Computed values

* monoclinic O7Se2VZn (P21/c, no. 14): r2SCAN+U (remark: the magnetic order is undecided) largest atomic moment 0.72 μB, magnetisation 0.04 T, lead of parallel spins over the best other order 0.0 meV per magnetic atom
* tetragonal Co8Fe (I4/mmm, no. 139): DFT (r2SCAN) largest atomic moment 2.93 μB, magnetisation 2.07 T, size of the spin polarisation at Fermi level 59 %, lead of parallel spins over the best other order 175 meV per magnetic atom
* Li4CoF7 (F-43m): r2SCAN+U largest atomic moment 3.19 μB, magnetisation 0.00 T, lead of parallel spins over the best other order -2 meV per magnetic atom
* orthorhombic CeIn4Pd (Cmcm, no. 63): DFT (r2SCAN) (remark: the magnetic order is undecided) largest atomic moment 1.05 μB, magnetisation 0.00 T, size of the spin polarisation at Fermi level 0.00 %
* tetragonal B2Cr5Si (I4/mcm, no. 140): DFT (r2SCAN) largest atomic moment 1.62 μB, magnetisation 0.00 T, size of the spin polarisation at Fermi level 0.00 %
* orthorhombic Ge2Sc5Se2 (Cmce, no. 64): DFT (r2SCAN) largest atomic moment 0.34 μB, magnetisation 0.16 T, size of the spin polarisation at Fermi level 24 %, lead of parallel spins over the best other order 6 meV per magnetic atom
* tetragonal AgFe3Pt4 (P4/mmm, no. 123): DFT (r2SCAN) largest atomic moment 3.33 μB, magnetisation 1.11 T, size of the spin polarisation at Fermi level 52 %, lead of parallel spins over the best other order 5 meV per magnetic atom
* orthorhombic Ca3Zn (Cmcm, no. 63): DFT (r2SCAN) largest atomic moment 0.10 μB, magnetisation 0.01 T, size of the spin polarisation at Fermi level 3 %
* ThMn2Co3 (P6/mmm): DFT (r2SCAN) largest atomic moment 3.17 μB, magnetisation 1.33 T, size of the spin polarisation at Fermi level 66 %, lead of parallel spins over the best other order 54 meV per magnetic atom
* Cs4Tl2O (R-3m): DFT (r2SCAN) (remark: the magnetic order is undecided) largest atomic moment 0.09 μB, magnetisation 0.03 T, size of the spin polarisation at Fermi level 89 %
* hexagonal BCo4Nd (P6/mmm, no. 191): DFT (r2SCAN) (remark: 4f moments left out; the magnetic order is undecided) largest atomic moment 1.93 μB, magnetisation 0.67 T, size of the spin polarisation at Fermi level 31 % [measured: ordered moment 2.4 μB (for Nd, 2 K, 1a site), saturation moment per atom 0.967 μB (CeCo4B type, 4.2 K)]
* LiFeCr4O8 (F-43m): r2SCAN+U (remark: the magnetic order is undecided) largest atomic moment 3.80 μB, magnetisation 0.08 T, lead of parallel spins over the best other order -90 meV per magnetic atom [measured: Li0.5Fe0.5Cr2O4 (alloy, spinel, F-43m): saturation moment per atom 0.0143 μB (0 K)]
* MgCoNi (Amm2): DFT (r2SCAN) largest atomic moment 1.86 μB, magnetisation 0.59 T, size of the spin polarisation at Fermi level 42 %, lead of parallel spins over the best other order 20 meV per magnetic atom
* TiCrIr2B2 (P-62m): DFT (r2SCAN) (remark: the magnetic order is undecided) largest atomic moment 1.92 μB, magnetisation 0.12 T, size of the spin polarisation at Fermi level 21 %, lead of parallel spins over the best other order -85 meV per magnetic atom [measured: TiCrIr2B2 (phase not stated): saturation moment per atom 0.0083 μB (2 K, at 5 T)]
* monoclinic Ca11Fe2N10 (Cm, no. 8): DFT (r2SCAN) (remark: the magnetic order is undecided) largest atomic moment 1.47 μB, magnetisation 0.00 T, lead of parallel spins over the best other order -1 meV per magnetic atom
* triclinic F11Mn5O (P1, no. 1): r2SCAN+U (remark: the magnetic order is undecided) largest atomic moment 4.07 μB, magnetisation 1.13 T, lead of parallel spins over the best other order 1 meV per magnetic atom